At the r2SCAN+rVV10 level, the etch step F2(g) → F (on a further Si and a further Si) + F (on a further Si), with the surface's Si-Si parted (the first reaction of F2 near the Si-Si back bond of (*Si)SiF3; once the site has reacted with 2 F2; Ge in place of one of the site's Si neighbours) on Si(100)-(2×1) slab fully F-capped at the dimers, one F per dimer atom (surface area of 1.18 nm² per cell) shows a ZPVE correction to the adsorption energy before reaction of 0.02 eV.
According to r2SCAN+rVV10, the reaction SiHCl3(g) → SiHCl2* + Cl* (dissociative adsorption; SiHCl2 goes to the C atom and Cl to the Si atom) at an atom of a step's edge and the lower terrace's nearest (bare Si and bare C) on stepped (000-1) surface of 4H-SiC (bilayer step height), all other surface sites capped by H (A = 2.62 nm² per surface cell) has a change in zero-point energy on adsorption, before reaction of 0.01 eV and a zero-point vibrational contribution to the energy of reaction, with the separated reactants as the zero of energy and the product as the final state of 0.07 eV.